Calculated properties

Q: What does GGA-PBEsol give for TiTaSi [Pnma, no. 62] (constrained to the HfTaSi lattice)?
A: The electronic density of states near the Fermi level (within about 0.4 eV) is 0.631 states/eV per atom.

Q: What does r²SCAN give for AgBiI4 [Imma, no. 74] (applied [100]–[001] shear of +1.5%) (remark: doubtful)?
A: The electron effective mass m* is 0.40 m0.

Task: estimate the GGA-PBE result for SrH4As2O8 [P-1] (on the lattice of CaH4As2O8).
Answer: computed min. direct gap 3.927 eV

Task: estimate the rVV10 result for SnGeSe2 [Pmc21, no. 26] (uniaxial [100] strain of -3%) (remark: without LO-TO splitting).
Answer: ω_max(Γ) 205 1/cm